Within r2SCAN + a Boltzmann size-effect model, tetragonal SnP ((111) top surface, current in that plane and perpendicular to [1-10], single crystal with fully diffuse surfaces) (remark: not checked against measurements; its bulk resistivity comes from a calculation that missed its lab check) is found to have a thin-film resistivity at 295 K (5 nm thick) of 109 μΩ cm, a thin-film resistivity at 295 K (10 nm thick) of 79.0 μΩ cm and a thin-film resistivity at 295 K (20 nm thick) of 61.8 μΩ cm.

Within r2SCAN ΔSCF, an O atom (of a hydroxyl; neighbours Zn at 1.93 Å (which has 4 O), Zn at 2.05 Å (5 O), Zn at 2.06 Å (4 O); H at 0.984 Å; 0.98 Å from the defect) at interstitial H (charge +1; as a hydroxyl; nearest metals Zn at 2.3 Å, Zn at 2.6 Å, Zn at 2.6 Å, In at 2.7 Å and In at 2.8 Å) in amorphous multicomponent oxide with In, Ga and Zn cations in a mole ratio of 1:1:2 (remark: a learned potential made the glass; without the cell's charged background, about 0.2 eV higher per unit of positive charge) is found to have a core-level O 1s binding-energy shift (relative to its element's mean in the defect-free film) of 1.28 eV.

a V atom occupying the Zr lattice site in an unsupported 1T-ZrS2 monolayer was studied in rev-vdW-DF2 (remark: one charge is never the lowest in HSE06 (negative U); such values missed their lab check), where its transition level above valence band (+2/+1) equals -0.88 eV, its transition level below conduction band (+2/+1) equals 2.02 eV, its transition level relative to the vacuum level (+2/+1) equals -7.48 eV, its transition level above valence band (+1/0) equals 0.31 eV, its transition level below conduction band (+1/0) equals 0.82 eV and its transition level relative to the vacuum level (+1/0) equals -6.28 eV.

SiH3Cl adsorbed on Ni/Si-terminated NiSi(010) (axes b < a < c) was studied in detailed balance with unit sticking on r2SCAN+rVV10//rev-vdW-DF2 (remark: the same calculation in rev-vdW-DF2 missed its lab check on binding energies; some starts fell apart, so it may be short-lived), where its log10 of the desorption rate constant in s⁻¹ (200 °C) equals 4.7, its log10 of the desorption rate constant in s⁻¹ (300 °C) equals 6.8 and its log10 of the desorption rate constant in s⁻¹ (400 °C) equals 8.2.

A Si dangling bond (backed by three Si, a model of the Pb1 centre) near the interface of SiO2 on Si(001) (model 2) (1.1 Å into the Si from interface 2) was studied in HSE06 (remark: one site in one model; shallow levels aren't counted), where its stable charge with the Fermi level at the VBM of Si equals 1 e and its stable charge with the Fermi level at the CBM of Si equals -1 e.

Within rev-vdW-DF2, a 4-layer stack of GaSe in AbbA BccB CaaC AbbA stacking (sites lettered from the bottom, anions in capitals) (remark: not checked against measurements) is found to have a lattice constant (fixed at the lone layer's) of 3.783 Å, an interlayer binding energy (per interface) of 15.64 meV/Å², an electrostatic potential step (vacuum above minus below) of -71.7 mV and an out-of-plane 2D polarization (positive upward) of -0.635 pC/m.

Within r²SCAN, Si substituting for Al at the coincidence interface of NiAl(110) with Si-terminated 3C-SiC(111) (substituting on the most compressed Al site, one solute atom per 1.16 nm², matched at 10:14 surface cells, rotated by 10.9°, SiC strained by 1.4% and -0.6%) (remark: not checked against measurements; an idealized interface, with no sites tried inside the SiC) is found to have a segregation energy from a substitutional site in bulk NiAl (negative if bound) of -0.13 eV.

Within ωB97M-V//ωB97X-D3(BJ), the gas-phase dissociative ionization e⁻ + MoOBr3 → MoBr3 + O⁺ + 2 e⁻ (remark: not checked against measurements) is found to have a thermochemical threshold energy at 0 K of 19.63 eV.

Within r2SCAN+rVV10//rev-vdW-DF2, adsorbed CH2C(O)CCHCHC on Rh(211) (remark: the same calculation in rev-vdW-DF2 missed its lab check; the slab's lower magnetic state isn't used) is found to have a formation energy (against CH4(g), H2O(g) and H2(g)) of 5.97 eV.

The etch step O3(g) → O (on 2 C) + O2 (near the surface, with no covalent bond to it) (O3 breaking its O-O bond) on free sheet of graphene (1.30 nm² cell) was studied in r2SCAN+rVV10 (remark: its electronic state is in doubt), where its zero-point correction to the activation barrier (from the adsorbed state) equals -0.02 eV, its zero-point correction to the transition-state energy (relative to the separated reactants) equals 0.00 eV, its zero-point correction to the adsorption energy before reaction equals 0.02 eV and its zero-point correction to the reaction energy (from the separated reactants to the product) equals 0.02 eV.

Within LAK on r2SCAN geometries, an O atom (bonded to 3 In; 3.14 Å from the defect) at interstitial H (charge -1; as a hydroxyl; nearest metals Ga at 2.5 Å, Zn at 2.7 Å, In at 2.7 Å, Zn at 3.1 Å and In at 3.2 Å) in amorphous multicomponent oxide with In, Ga and Zn cations in a mole ratio of 4:1:1 (remark: such values missed their lab check; a learned potential made the glass; it may ionize in a larger cell; metals trap two of the electrons, and in HSE06 such forms are almost never as stable as charge +1) is found to have a quadrupole coupling C_Q of ¹⁷O of 5.82 MHz.

Within r2SCAN+rVV10, the reaction Sn-O-H* + Hf(NMe2)4 → Sn-O-Hf(NMe2)3* + HNMe2 (next cycle's ligand exchange; following O-H* + SnCl4 → O-SnCl3* + HCl and then O-SnCl3* + H2O → O-SnCl2(OH)* + HCl and then O-SnCl2(OH)* + H2O → O-SnCl(OH)2* + HCl and then O-SnCl(OH)2* + H2O → O-Sn(OH)3* + HCl; the grafted Sn is bonded to one O and one OH of the surface) on low-cristobalite SiO2(101) with 4.9 single silanol groups per square nanometre (1.63 nm² cell) (remark: other bonds change too) is found to have a Bader charge of the reacting O atom at the transition state of -1.31 e, a Bader charge of the reacting H atom at the transition state of 0.57 e, a Bader charge of the reacting Hf atom at the transition state of 2.52 e and a Bader charge of the reacting N atom at the transition state of -1.25 e.

Within r²SCAN, a Ga atom (bonded to 4 O at 1.82 to 1.86 Å) in amorphous InGaZnO4 (defect-free, quenched sample 3) (remark: such values missed their lab check; a learned potential made the glass; the sign means little, as η is near 1) is found to have a quadrupole coupling C_Q of ⁷¹Ga of -13.6 MHz and a field-gradient asymmetry η of 0.91.

orthorhombic NiSb2 in No. 58 (r2SCAN structure, axes c < a < b) was studied in HSE06, where its product ρλ of resistivity and mean free path (constant mean free path, along a) equals 14.8 ×10⁻¹⁶ Ω m², its product ρλ of resistivity and mean free path (constant mean free path, along b) equals 17.0 ×10⁻¹⁶ Ω m², its product ρλ of resistivity and mean free path (constant mean free path, along c) equals 13.1 ×10⁻¹⁶ Ω m² and its product ρλ of resistivity and mean free path (constant mean free path, from the conductivity's mean over directions) equals 14.8 ×10⁻¹⁶ Ω m².

A C atom (in C2H6N; bonded to 3 H and N; one of 2 alike) of reacted Mo(NtBu)2(NMe2)2 (split into C10H24MoN3 (on Mo) and C2H6N (on Mo)) on Mo(110) (clean surface) (coverage 0.65 per nm²) was studied in r2SCAN on r2SCAN+rVV10 geometries (remark: other products may be lower), where its Bader charge of C (ground state) equals 0.36 e, its Bader charge of C (with the core hole, counting its charge) equals -0.78 e and its adsorbate's gain of Bader electrons with the core hole (which overstates the charge transfer) equals 0.57.

Within r2SCAN+rVV10, a single Ru adatom on the Cu(111) surface whose outermost layer is one-quarter Mn (remark: this method missed its lab check on metal adatoms; functionals disagree on its spin; the added element's arrangement is assumed) is found to have an adsorption energy from the free atom (negative if bound) of -3.861 eV.

Within r2SCAN+rVV10//rev-vdW-DF2, Al(CH3)3(a) → Al(CH3)2(a) + CH3(a) at the Al-terminated RuAl(100) surface (remark: the same calculation in rev-vdW-DF2 missed its lab check) is found to have an activation barrier from the adsorbed reactant of 1.13 eV and an energy of the transition state relative to the gas-phase reactant of -0.58 eV.

Within r2SCAN+rVV10//rev-vdW-DF2, the decomposition of surface-bound Si2H6 to surface-bound SiH3SiH2 and H on Ru(0001) with 11.8 coadsorbed Si atoms per nm² (1.02 nm² cell) (remark: the same calculation in rev-vdW-DF2 missed its lab check on clean surfaces' barriers; the layer has a lower arrangement that the search missed) is found to have an activation barrier from the adsorbed reactant of 0.10 eV and an energy of the transition state relative to the gas-phase reactant of -0.29 eV.

the argon–copper neutral-atom pair in isolation (lowest electronic state found, positive if the Cu end is positive) was studied in scalar-relativistic r2SCAN, where its dipole moment (1.1 Å apart) equals -1.35 D, its dipole moment (1.2 Å apart) equals -1.71 D, its dipole moment (1.3 Å apart) equals -2.06 D, its dipole moment (1.4 Å apart) equals -2.37 D, its dipole moment (1.5 Å apart) equals -2.61 D and its dipole moment (1.6 Å apart) equals -2.78 D.

Hf on Mo's site beside a vacancy of Te in free-standing monolayer 2H-MoTe2 was studied in dielectric-dependent range-separated hybrid r2SCAN (remark: such values missed their lab check), where its transition level above valence band (-1/-2) equals 1.51 eV, its transition level below conduction band (-1/-2) equals 0.39 eV and its transition level relative to the vacuum level (-1/-2) equals -3.88 eV.

A Ga atom (neighbours O at 1.86, 1.92 and 1.94 Å; nearest metal Ga at 3.09 Å; 1.55 Å from the defect) with the most spin in its sphere at an O vacancy (charge +1; the missing O was bonded to 1 In and 2 Ga; nearest metals Ga at 1.5 Å, Ga at 2.5 Å, In at 2.6 Å, In at 3.4 Å and Ga at 3.6 Å) in amorphous In-Ga-O with In:Ga = 1:5 was studied in LAK on r2SCAN geometries (remark: not checked against measurements; a learned potential made the glass; the isotropic part lacks core polarization; this form is never the stable one in HSE06), where its isotropic ⁶⁹Ga hyperfine coupling equals 3385 MHz, its principal ⁶⁹Ga hyperfine value (smallest in size) equals 3310 MHz, its principal ⁶⁹Ga hyperfine value (middle in size) equals 3311 MHz and its principal ⁶⁹Ga hyperfine value (largest in size) equals 3535 MHz.

Within HSE06 ΔSCF on r2SCAN geometries, Al-site Co in corundum (Al2O3) (charge 0, atom: O with 3 Al at 1.85 to 1.96 Å and 1 Co at 1.92 Å, 1.9 Å from the defect) (remark: such values missed their lab check) is found to have a core-level O 1s binding-energy shift (relative to the perfect crystal) of -0.23 eV.

Intact adsorbed Ta(NMe2)5 on clean CoSi2(111) surface with Si–Co–Si trilayer termination (coverage 0.91 per nm²) was studied in r2SCAN on r2SCAN+rVV10 geometries (remark: at best metastable, as a reacted form is lower), where its work function with the adsorbate equals 3.20 eV.

Within HSE06 (relaxed in HSE06), the N_O defect in a-In-Ga-Zn-O with a cation ratio of In:Ga:Zn = 2:1:1 (at an O site originally bonded to Ga at 1.84 Å, Zn at 1.86 Å, In at 2.14 Å) (remark: a learned potential made the glass; not checked against measurements, and a related check on crystals missed; one site in one model; includes a lasting rearrangement of the glass) is found to have an effective correlation energy U of -0.76 eV.

orthorhombic LuPtGe in No. 62 (r2SCAN structure, axes b < a < c) was studied in LAK + Boltzmann transport with a constant mean free path (remark: not checked against measurements), where its transverse orbital magnetoresistance Δρ/ρ (averaged over three axes, with field times mean free path at 100 T nm) equals 2.2 %, its transverse orbital magnetoresistance Δρ/ρ (averaged over three axes, with field times mean free path at 1000 T nm) equals 46 %, its longitudinal orbital magnetoresistance Δρ/ρ (averaged over three axes, with field times mean free path at 100 T nm) equals 1.4 % and its longitudinal orbital magnetoresistance Δρ/ρ (averaged over three axes, with field times mean free path at 1000 T nm) equals 24 %.

the antipolar Pbca phase of ZrO2 with Y substituted on 6.25% of the cation sites and 1.56% of the O sites vacant for charge compensation (clamped to the polar phase's (111) plane at +2% biaxial strain, in its own lowest orientation, one quasi-random Zr30Y2O63 cell) was studied in PBEsol (remark: not checked against measurements), where its shortest edge of the pseudocubic cell equals 5.089 Å, its middle edge of the pseudocubic cell equals 5.138 Å and its longest edge of the pseudocubic cell equals 5.293 Å.

gaseous ZrCpH2⁻ (anion of: (cyclopentadienyl)dihydridozirconium) was studied in ωB97M-V//ωB97X-D3(BJ), where its ground-state spin multiplicity equals 3.

tetragonal (P42/nmc) Hf0.5Zr0.5O2 doped with 6.25 at.% Ti (cation basis) (clamped to the polar phase's (001) plane at 0% biaxial strain, in its own lowest orientation, one quasi-random Hf15Zr15Ti2O64 cell) was studied in PBEsol (remark: the same calculation in r2SCAN+rVV10 missed its lab check; the tetragonal cell is distorted, and is tetragonal only on average), where its mean static permittivity (at fixed strain) equals 55.2, its static permittivity normal to the film (at fixed strain, with its fourfold axis in the film's plane) equals 80.9, its lowest principal static permittivity (at fixed strain) equals 19.3, its middle principal static permittivity (at fixed strain) equals 60.9 and its highest principal static permittivity (at fixed strain) equals 85.3.

Zr on B's site in cubic BAs in F-43m was studied in HSE06 (remark: this method missed its lab check on levels), where its emission width at 300 K (hole capture at charge 0) equals 0.28 eV.

An added O atom (bonded to 1 Ti at 1.70 Å and 1 Si at 1.81 Å with an angle of 160°; 2.0 Å into the amorphous SiO2 from the electrode's outer plane) at interstitial O (2.0 Å into the amorphous SiO2 from the electrode's outer plane) in a stack of HfO2/SiO2 (both amorphous) between (001)-oriented TiN electrodes with O added at an areal density of 1.7 nm⁻² was studied in PBEsol ΔSCF on r2SCAN geometries (remark: atoms' shifts narrowly missed their lab check; one small model of the interface; the oxide's binding energies are probably too high), where its core-level O 1s binding energy (from the Fermi level, calibrated to one measured line) equals 529.74 eV.

Within B2GP-PLYP-D3(BJ)//ωB97X-D3(BJ), the gas-phase dissociative electron attachment e⁻ + ReO2Cl → ReOCl⁻ + O (remark: not checked against measurements) is found to have a thermochemical threshold energy at 0 K of 4.88 eV.

Within HISS, N on O's site with added H near the interface of amorphous SiO2 on amorphous InGaZnO4 (model 2) (1.8 Å into the amorphous SiO2 from interface 1) (remark: one site in one model; not checked against measurements) is found to have a binding energy (positive if bound) relative to a free H atom (charge 0 before and after) of 5.04 eV, a binding energy (positive if bound) relative to a free H atom (Fermi level at mid-gap of amorphous InGaZnO4) of 5.04 eV and a binding energy (positive if bound) relative to a free H atom (Fermi level at the CBM of amorphous InGaZnO4) of 4.65 eV.